First-principles data

compound & symmetry & system & theory & remark & M_tot per cell [Bohr magnetons] & maximum site-projected spin moment [Bohr magnetons] \\
\hline
MoWS2Se2 & P3m1 & neutral Mo vacancy (next to 3 S and 3 Se), 36-atom cell & DFT (PBEsol) & - & 0.004 & 0.002 \\
HfZrO4 & Pmn21 & Sc substituting for Zr, 1 in 4 & DFT (PBE) & doubtful & 0.000 & 0.000 \\
Ga1 Sb3 Se4 Te2 & - & Br_Se center (site 1 of 4) in a sheet, on 1 of 8 sublattice sites & TPSS & doubtful & 0.088 & 0.012 \\
Li2 Mo1 O6 Zr1 & R3, #146 & Mo_Zr× center, 40 atoms/cell & DFT (PBEsol) & - & 1.976 & 0.576 \\
Ga3 In1 N4 & Amm2, #38 & v_In× center, -0.5% biaxial strain in the (010) plane (cubic {110}), 32-atom supercell & DFT (PBE) & - & 3.001 & 0.470 \\
Al1 B1 N2 & Pmc2_1, #26 & Pb_Al center, on 1 of 8 sublattice sites & PBE+D3(BJ) & - & 0.999 & 0.142 \\
Se7 Te1 W4 & Pm, #6 & Bi_W center (site 3 of 4), x_Bi = 25% & DFT (PBE) & doubtful & 0.105 & 0.047 \\
Cd3 Mn1 Te4 & Pmm2, #25 & I_Te center (next to 3 Cd and 1 Mn), on 1 of 16 sublattice sites & DFT-LDA & doubtful & 0.062 & 4.565 \\
Al1 Ga1 N2 & R3m, #160 & Mg_Al center, on 1 of 7 sublattice sites & DFT (PBE) & doubtful: the moment doesn't fit the electron count, so bands are partly filled on this k-mesh & 0.766 & 0.048 \\
Al1 N2 Sc1 & R-3m, #166 & v_Sc× center, 28 atoms/cell & DFT (PBEsol) & doubtful: the moment doesn't fit the electron count, so bands are partly filled on this k-mesh & 0.533 & 0.068 \\
Si3Ge3N8 & R3 & neutral N vacancy (next to 3 Ge), 28-atom cell & PBE+D3 & - & 0.948 & 0.116 \\
Ge1 N4 Si2 & I-42d, #122 & In_Si center, x_In = 25% & DFT (PBE) & - & 1 & 0.167 \\